Simulation summary

- In5AgPd2Ca2 in P4/mbm, no. 127: DFT-r2SCAN V/N 22.4 Å^3/atom
- Zn6Ir11B6 in Pmmm, no. 47: DFT-r2SCAN N(E_F) 0.18 per eV per atom